According to r2SCAN, zinc-blende AlP [F-43m] has an absorption length at 30.4 nm (TDDFT) of 256.4 nm, an absorption length at 58.4 nm (TDDFT) of 70.4 nm, a TD-DFT reflectivity R at λ = 30.4 nm of 0.16 % and a TD-DFT reflectivity R at λ = 58.4 nm of 5.2 %.